{"compound": "amorphous indium gallium zinc oxide with an atomic ratio of In:Ga:Zn = 1:3:6", "system": "Zn atom (bonded to 4 O; to 5 O without the defect; 3.96 Å from the defect) at an O vacancy holding two H (charge 0; as two H on metals; the missing O was bonded to 1 In, 1 Ga and 2 Zn; nearest metals Ga at 1.8 Å, Zn at 1.8 Å, Zn at 2.5 Å, In at 2.9 Å and Zn at 3.5 Å)", "method": "HSE06 on r²SCAN geometries", "remark": "such values missed their lab check; a learned potential made the glass; includes a lasting rearrangement of the glass", "quadrupole coupling C_Q of ⁶⁷Zn [MHz]": 20.1}
{"compound": "AlN (wurtzite), Mg content 16.7% and Ti content 16.7% of cation sites", "system": "(0001) film, in-plane biaxial strain 0%, a single quasi-random Al32Mg8Ti8N48 configuration", "method": "r²SCAN+rVV10", "remark": "this method missed its lab check", "optical permittivity perpendicular to c": 4.95, "optical permittivity along c": 5.26}
{"compound": "gas-phase reaction Co(CO)2(NO)(py) → Co(CO)2(NO) + pyridine", "system": "py: pyridine", "method": "PBE0-D3(BJ)", "remark": "this method missed its lab check", "bond dissociation enthalpy at 298 K [kJ/mol]": 109.1, "reaction entropy at 298 K and 1 bar [J/(mol K)]": 170}
{"compound": "polar orthorhombic (Pca21) HfO2 with Al on 6.25% of the cation sites and V on 6.25% of the cation sites", "system": "stress-free, one quasi-random Hf28Al2V2O64 cell, single domain, axis 1 the long one and 3 along the polarization as counted from fluorite", "method": "r2SCAN meta-GGA", "remark": "not checked against measurements", "elastic constant C11 [GPa]": 207, "elastic constant C22 [GPa]": 371, "elastic constant C33 [GPa]": 356, "elastic constant C23 [GPa]": 123, "elastic constant C13 [GPa]": 42, "elastic constant C12 [GPa]": 97}
{"compound": "reaction Ir(EtCp)(cod)* → Ir(EtCp)* + cod* on Ir(111) precovered with 7.4 O per nm²", "system": "1.61 nm² cell, cod: 1,5-cyclooctadiene", "method": "RPBE//rev-vdW-DF2", "remark": "DFT didn't follow the whole path; it binds differently on the clean surface; the clean surface's value is doubtful", "energy of the transition state less that on the clean surface, both relative to the gas [eV]": -0.38}
{"compound": "amorphous InGaZnO4 with a low mass density of 5.24 g cm⁻³", "system": "O atom (bonded to 2 In and 2 Zn; to 2 In and 1 Zn without the defect; 3.51 Å from the defect) at an O vacancy holding one H (charge +1; as H on metal; the missing O was bonded to 1 In, 1 Ga and 1 Zn; nearest metals Ga at 1.5 Å, Zn at 2.4 Å, In at 3.3 Å, Zn at 3.4 Å and Zn at 3.4 Å)", "method": "HSE06 on r²SCAN geometries", "remark": "such values missed their lab check; a learned potential made the glass", "quadrupole coupling C_Q of ¹⁷O [MHz]": 4.01}
{"compound": "Si", "system": "gallium–iron defect pair (Ga_Si–Fe_i), charge 0, spin 3/2, about C3v symmetry, nucleus: Si with 4 Si at 2.35 to 2.39 Å and 1 Fe at 2.79 Å, 2.79 Å from the atom with the most spin, mean of 3 alike", "method": "r²SCAN on HSE06 geometries", "net spin on the atom (in its Voronoi cell) [electrons]": -0.023}
{"compound": "reaction PH2Br⁺(g) → PHBr(g) + H⁺(g)", "method": "ωB97M-V//ωB97X-D3(BJ)", "remark": "not checked against measurements", "dissociation energy at 0 K [eV]": 7.19}
{"compound": "fluorite CeO2", "system": "interstitial ruthenium atom (Ru_i)", "method": "G₀W₀@r²SCAN + r²SCAN relaxation energies", "remark": "a lower state may be missing; less sure for a partly filled d or f shell; r2SCAN misplaces the host's 4f levels; a charge may not be stable; the host's gap may be too narrow; not converged with the cell's size; not checked against measurements", "transition level above valence band (+3/+2) [eV]": 2.11}
{"compound": "MFM capacitor at 0 V (ferroelectric: tetragonal P4mm PbTiO3 (001), both electrodes: Pt (001))", "system": "ferroelectric thickness 17 cation layers, TiO2 terminal planes, -3% strain along both in-plane axes, fcc platinum contacts strained to match the film, ideally abrupt interfaces, one domain", "method": "RPBE on r²SCAN+rVV10 geometries", "remark": "the same calculation in HSE06 missed its lab check", "electron barrier (interface that the polarization points away from) [eV]": 1.19, "electron barrier (interface that the polarization points toward) [eV]": 1.40, "hole barrier (interface that the polarization points away from) [eV]": 0.66, "hole barrier (interface that the polarization points toward) [eV]": 0.45}
{"compound": "gas-phase dissociation TaCl4(OEt)⁺ → TaCl4⁺ + OEt", "method": "ωB97M-V//ωB97X-D3(BJ)", "remark": "not checked against measurements; a structure keeps a stray imaginary mode", "dissociation energy at 0 K [eV]": 1.51}
{"compound": "alpha-cristobalite SiO2 (101) surface, single silanol coverage 4.9 /nm²", "system": "reaction O-SiMe2(NMe2)* + H2O2 → O-SiMe(NMe2)(OMe)* + H2O (oxidant's insertion; following O-H* + SiMe2(NMe2)2 → O-SiMe2(NMe2)* + HNMe2; the grafted Si is bonded to one O of the surface), 1.63 nm² slab cell", "method": "transition-state theory on rev-vdW-DF2//r²SCAN+rVV10", "remark": "not checked against measurements; a structure isn't fully relaxed", "log10 of the rate of crossing the barrier in s⁻¹ (from the gas at 1 Torr, per free site, 100 °C)": -13.0, "log10 of the rate of crossing the barrier in s⁻¹ (from the gas at 1 Torr, per free site, 200 °C)": -9.9, "log10 of the rate of crossing the barrier in s⁻¹ (from the gas at 1 Torr, per free site, 300 °C)": -7.9, "log10 of the rate of crossing the barrier in s⁻¹ (from the gas at 1 Torr, per free site, 400 °C)": -6.4, "log10 of the rate constant of crossing the barrier in s⁻¹ (from the adsorbed state, 100 °C)": -9.4, "log10 of the rate constant of crossing the barrier in s⁻¹ (from the adsorbed state, 200 °C)": -4.7}
{"compound": "the Σ9 (771)/(-5-57)[1-10] asymmetric tilt grain boundary in rock-salt TiN", "method": "r2SCAN meta-GGA", "remark": "not checked against measurements; a lower structure may exist", "work of separation [J/m²]": 3.51}
{"compound": "a single Ta adatom on bare θ-TaN(0001), ending in Ta", "system": "unreacted with the surface", "method": "r²SCAN+rVV10", "remark": "this method missed its lab check; the program warned about an electronic state; the slab's magnetism may be an artefact", "binding energy against the free atom (positive if bound) [eV]": 7.05}
{"compound": "Ru(0001) (clean surface)", "system": "reaction RuO4 → RuO4* (between the inhibitors) at a full inhibitor layer of CF3COOH (bound by CF3COOH → C2O2F3* + ½ H2; 6.3 per nm²), less one molecule per cell,, lateral cell area: 1.57 nm²", "method": "optB88-vdW//r²SCAN+rVV10", "remark": "not checked against measurements; the inhibitors move aside, over an unknown barrier", "reaction energy (from the separated reactants to the adsorbed products) [eV]": -3.84}
{"compound": "the reaction CH3C(CH)NC(CH3)NC(CH2)CH2* + O* → CH3C(C)NC(CH3)NC(CH2)CH2* + OH* on Cu(111)", "method": "harmonic transition-state theory on rev-vdW-DF2", "remark": "this method missed its lab check on barriers", "log10 of the forward rate constant in s⁻¹ (200 °C, per site at unit coverages)": 1.0, "log10 of the forward rate constant in s⁻¹ (300 °C, per site at unit coverages)": 3.1, "log10 of the forward rate constant in s⁻¹ (400 °C, per site at unit coverages)": 4.6, "log10 of the backward rate constant in s⁻¹ (300 °C, per site at unit coverages)": 6.4}
{"compound": "unsupported 8-cation-layer Hf0.5Zr0.5O2 (112) slab cleaved from the tetragonal P42/nmc phase", "system": "Miller indices referred to a 3.6 × 3.6 × 5.2 Å cell, alternating Hf and Zr planes, 3 H2O adsorbed per 37 Å² cell on each surface", "method": "r²SCAN+rVV10", "remark": "not checked against measurements; it may have no barrier to the lower form; only metastable", "effective coordination number in cation layer 1 (counted from the surface, mean of both faces)": 5.9, "effective coordination number in cation layer 2 (counted from the surface, mean of both faces)": 6.2, "effective coordination number in cation layer 3 (counted from the surface, mean of both faces)": 6.3, "effective coordination number in cation layer 4 (counted from the surface, mean of both faces)": 6.3}
{"compound": "beta-Si3N4", "space_group": "P63/m", "system": "interstitial Ti, charge 0, spin 1, about Ci symmetry, nucleus: Si with 4 N at 1.72 to 1.76 Å, 2.8 Å from the atom with the most spin, mean of 2 alike", "method": "HSE06 hybrid DFT", "remark": "this charge is never the stable one; the isotropic part lacks core polarization", "principal ²⁹Si hyperfine value (smallest in size) [MHz]": 1.76, "principal ²⁹Si hyperfine value (middle in size) [MHz]": 4.84, "principal ²⁹Si hyperfine value (largest in size) [MHz]": 5.26}
{"compound": "gaseous MoOCl(OiPr)⁻", "system": "doublet, anion of: chloro(isopropoxo)oxomolybdenum", "method": "PBE0-D3(BJ)//ωB97X-D3(BJ)", "electronic energy of the quartet relative to the doublet [eV]": 0.15}
{"compound": "hydroxylated monoclinic ZrO2(-111), with 4.5 bridging OH per nm²", "system": "reaction C6H11O* + H2 → C6H12O + H* at a full inhibitor layer of 3-hexyne (bound by hexyne + H* → C6H11*; 3.0 per nm²), 1.33 nm² cell", "method": "r²SCAN+rVV10", "H-O distance at the transition state (a bond that the reaction forms) [Å]": 1.22, "H-Zr distance at the transition state (a bond that the reaction forms) [Å]": 2.07, "H-H distance at the transition state (a bond that the reaction breaks) [Å]": 1.01, "C-Zr distance at the transition state (a bond that the reaction breaks) [Å]": 4.18, "O-Zr distance at the transition state (a bond that the reaction breaks) [Å]": 2.79, "lower bound on the transition state's imaginary frequency [cm-1]": 669}
{"compound": "isolated neutral K–Xe diatomic system", "system": "ΔE = E_pair − ΣE_atom, lowest electronic state identified", "method": "scalar-relativistic LDA", "remark": "not checked against measurements", "interaction energy (0.6 Å apart) [eV]": 1024.7, "interaction energy (0.7 Å apart) [eV]": 619.6, "interaction energy (0.8 Å apart) [eV]": 402.4, "interaction energy (0.9 Å apart) [eV]": 273.2, "interaction energy (1 Å apart) [eV]": 190.7, "interaction energy (1.1 Å apart) [eV]": 134.2}
{"compound": "gas-phase electron–AlBr2I collision process yielding the AlBr2⁺ fragment ion, a neutral I atom and 2 free electrons", "method": "CCSD(T)//ωB97X-D3(BJ)", "remark": "not checked against measurements", "thermochemical threshold energy at 0 K [eV]": 10.92}
{"compound": "interstitial Li in organosilicate glass (SiCOH), CH3/Si = 1/3", "system": "E_F at midgap", "method": "HSE06 on r²SCAN geometries", "remark": "not checked against measurements; the glass is a bond-switching model", "most stable charge state [e]": 1}
{"compound": "amorphous indium gallium zinc oxide with an atomic ratio of In:Ga:Zn = 1:1:2", "system": "Zn atom (bonded to 3 O; to 4 O without the defect; 2.91 Å from the defect) at an O vacancy holding two H (charge +2; as one H on metal and a hydroxyl; the missing O was bonded to 2 In and 2 Zn; nearest metals Zn at 1.8 Å, In at 2.1 Å, In at 2.4 Å, Zn at 3.0 Å and Ga at 3.4 Å)", "method": "HSE06 on r²SCAN geometries", "remark": "such values missed their lab check; a learned potential made the glass", "quadrupole coupling C_Q of ⁶⁷Zn [MHz]": 55.6}